DFT results

DFT (r2SCAN) predicts that AuHfMnRh (space group F-43m, cubic) has a lowest optical phonon frequency at Γ (imaginary shown as negative) of 84.24 cm⁻¹. DFT (PBEsol) gives AgBGeO4 (space group I-4, tetragonal) a lowest optical phonon frequency at Γ (imaginary shown as negative) of 93.20 cm⁻¹, an ε_∞ (isotropic average) of 3.869, a lattice thermal conductivity (κ_xx + κ_yy + κ_zz)/3 at 300 K of 4.109 W/m·K, a c-axis phonon thermal conductivity κ_ph at T = 300 K of 3.803 W/m·K, an isotropic average of the lattice thermal conductivity tensor at 300 K in the absence of isotopic disorder of 4.137 W/m·K and a zero-frequency electronic refractive index (directional average) of 1.967. rVV10 predicts that Hf3S3Se2Te (space group R3, rhombohedral) has a lowest optical phonon frequency at Γ (imaginary shown as negative) of 53.70 cm⁻¹. DFT (PBEsol) gives LaYPdGa (space group Amm2) a lowest optical phonon frequency at Γ (imaginary shown as negative) of 59.41 cm⁻¹, an electron-phonon coupling constant λ of 0.579 and a conduction-electron mean free path at 300 K of 2.758 nm. DFT (r2SCAN) predicts that Ga3Al2P3Sb2 (space group Imm2) (-1% biaxial strain in the (001) plane) has a lowest optical phonon frequency at Γ (imaginary shown as negative) of 53.52 cm⁻¹. DFT (PBEsol) predicts that Pb2SSnTe2 (space group P3m1, trigonal) (+0.8% biaxial strain in the (0001) plane) has a lowest optical phonon frequency at Γ (imaginary shown as negative) of 17.46 cm⁻¹. Stillinger-Weber (force field) predicts that Hg4Se2Te3Zn (space group Imm2, orthorhombic) (+4.5% shear strain between [001] and [010]) has a lowest optical phonon frequency at Γ (imaginary shown as negative) of 32.76 cm⁻¹. HSEsol predicts that SnP3 (tin triphosphide) (space group Pmm2, orthorhombic) has a lowest optical phonon frequency at Γ (imaginary shown as negative) of -208.5 cm⁻¹. PET-OMAD-S (machine-learned potential) predicts that LaMg4Ge3 (space group P4/mmm) has a lowest optical phonon frequency at Γ (imaginary shown as negative) of 74.85 cm⁻¹. DFT (r2SCAN) gives AsGa4PSb2 (space group Amm2, orthorhombic) a lowest optical phonon frequency at Γ (imaginary shown as negative) of 49.62 cm⁻¹, a lattice thermal conductivity (κ_xx + κ_yy + κ_zz)/3 at 300 K of 22.65 W/m·K and an isotropic average of the lattice thermal conductivity tensor at 300 K in the absence of isotopic disorder of 23.13 W/m·K. DFT (r2SCAN) gives CaCo3GeSn (space group P-6m2, hexagonal) a lowest optical phonon frequency at Γ (imaginary shown as negative) of 39.24 cm⁻¹. DFT (r2SCAN) gives Mn5SSe3Te (space group R3m, rhombohedral) (remark: not the ground state) a lowest optical phonon frequency at Γ (imaginary shown as negative) of 26.54 cm⁻¹. DFT (r2SCAN) predicts that AgF6RbSi (space group P312, trigonal) has a lowest optical phonon frequency at Γ (imaginary shown as negative) of -28.04 cm⁻¹, an ε_∞ (isotropic average) of 1.924, a zero-frequency electronic refractive index (directional average) of 1.387 and a birefringence n_∥ − n_⊥ relative to the optic axis of -0.042. r²SCAN+D3(BJ) gives S5SeTaV2 (space group P3m1, trigonal) (remark: doubtful) a lowest optical phonon frequency at Γ (imaginary shown as negative) of 22.57 cm⁻¹. hybrid DFT (HSE06) gives RbWF6 (rubidium hexafluorotungstate(V)) (space group R-3, rhombohedral) (on the lattice of RbCrF6) (remark: doubtful: the cells may be in different spin or electronic states, so their differences needn't come from the stated change) a lowest optical phonon frequency at Γ (imaginary shown as negative) of 46.80 cm⁻¹. hybrid DFT (HSE06) gives Al3NbRh2 (space group P4/mmm, tetragonal) a lowest optical phonon frequency at Γ (imaginary shown as negative) of 116.8 cm⁻¹.